First-principles data

Q: What does LDA give for GaPb3 [Fm-3m]?
A: The E_form is 0.1 eV per atom.

Q: What does PBEsol give for Cs6ZnSnS6 [Cm]?
A: The E_form is -1.1 eV per atom.

Q: What does PBEsol give for In4NAs2Sb [Pmm2]?
A: The E_form is 0.0 eV per atom.

Task: estimate the PBEsol result for cubic BaTiO3 [Pm-3m].
Answer: E_form -3.2 eV per atom
In the lab, BaTiO3 (P4mm) shows a formation enthalpy of -1647 kJ/mol, or -3.414 eV/atom (298 K).